DFT-HSE06 run on monoclinic ordered Sc0.125Al0.875N (Cm), Li at an interstitial site, alloy with ordered site occupancies (remark: a lower state may be missing; the host's gap may be too narrow; this method missed its lab check) finished: trap level E_t − E_v (+/0) = 5.12 eV, trap depth E_c − E_t (+/0) = 0.23 eV
detailed balance with unit sticking on optB88-vdW//rev-vdW-DF2 run on cyclic CH2CH2CH2CH2CH2 adsorbed on the Ir(100) surface (remark: the same calculation in rev-vdW-DF2 missed its lab check on binding energies) finished: desorption rate constant at 200 °C, log10(k/s⁻¹) = 8.0, desorption rate constant at 300 °C, log10(k/s⁻¹) = 9.4, desorption rate constant at 400 °C, log10(k/s⁻¹) = 10.4
DFT (LDA) run on a 6-layer stack of BN in Ab Bc Ca Bc Ab Bc stacking, sites lettered from the bottom, anions in capitals (remark: not checked against measurements) finished: Δz between the facing atomic planes of layers 1 and 2 (bottom layer = 1) = 3.228 angstrom, Δz between the facing atomic planes of layers 2 and 3 (bottom layer = 1) = 3.232 angstrom, Δz between the facing atomic planes of layers 3 and 4 (bottom layer = 1) = 3.232 angstrom, Δz between the facing atomic planes of layers 4 and 5 (bottom layer = 1) = 3.229 angstrom, Δz between the facing atomic planes of layers 5 and 6 (bottom layer = 1) = 3.224 angstrom
HISS + transition-state theory with a kT/h prefactor run on O vacancy near the interface of an amorphous HfO2 layer on a MoS2 monolayer, 6.1 Å into the amorphous HfO2 from interface 1, total charge +2, reaction: H in the O vacancy + H on a nearby anion → the vacancy + H2 (remark: one path at one site in one model; the reactants have a lower arrangement; not checked against measurements) finished: log₁₀ of the forward reaction rate (s⁻¹) including zero-point energy at 125 °C = 8.0, log₁₀ of the forward reaction rate (s⁻¹) including zero-point energy at 400 °C = 10.3
PBEsol on HSE06 geometries run on sinoite (Si2N2O), N–B complex (N_O–B_Si), charge -1, spin 1/2, about C1 symmetry, nucleus: Si with 1 O at 1.63 Å and 3 N at 1.70 to 1.75 Å, 3.93 Å from the atom with the most spin (remark: the isotropic part lacks core polarization) finished: ²⁹Si isotropic hyperfine coupling constant = -8.48 MHz, silicon-29 dipolar hyperfine coupling constant (A∥ − A_iso)/2 = -1.03 MHz
rev-vdW-DF2 run on splitting of Al(C2H5)2Cl* into Al(C2H5)Cl* and C2H5* on the NiAl(100) surface with aluminum as the outermost layer (remark: this method puts whole depositions too far uphill) finished: energy change of the surface reaction, each species adsorbed on its own = -0.53 eV
DFT-HSE06 run on tetragonal HfSiO4 (I4_1/amd), Si–N complex (Si_Hf–N_O), charge 0, spin 1/2, about Cs symmetry, nucleus: O with 1 Si at 1.63 Å and 2 Hf at 2.11 to 2.27 Å, 2.92 Å from the atom with the most spin, mean of 2 alike finished: ¹⁷O HFC principal value A_ii (lowest in magnitude) = -1.96 MHz, ¹⁷O principal hyperfine coupling constant (middle by magnitude) = -2.05 MHz, principal component of A(¹⁷O) with the largest absolute value = -9.73 MHz, core-polarization contribution to the ¹⁷O isotropic hyperfine coupling constant = 1.84 MHz
ωB97X-D3(BJ) run on gas-phase ligand exchange between AlHF2 and BH3 to form AlH2F and BH2F finished: entropy of reaction at 298 K and 1 bar = 10.7 J/(mol K), reaction zero-point energy change ΔE_ZPE = -0.2 kJ/mol